{"formula": "FeTi2S4", "sg": "C2/m", "xc": "vdW-DF-C09", "remark": "doubtful: it includes the strain energy of another functional's geometry", "energy of formation [eV/atom]": -1.42}
{"formula": "Ge3Si5", "sg": "Amm2", "xc": "DFT (r2SCAN)", "energy of formation [eV/atom]": 0.01}
{"formula": "rhombohedral Rh3Se8", "sg": "R-3, #148", "xc": "revPBE", "remark": "doubtful: it includes the strain energy of another functional's geometry", "energy of formation [eV/atom]": -0.26}
{"formula": "δ′-NbN", "sg": "P63/mmc", "xc": "MACE-MPA-0 (machine-learned potential)", "energy of formation [eV/atom]": -1.11, "experiment": "NbN (phase not stated): formation enthalpy -56.2 kcal/mol, or -1.22 eV/atom (298 K)"}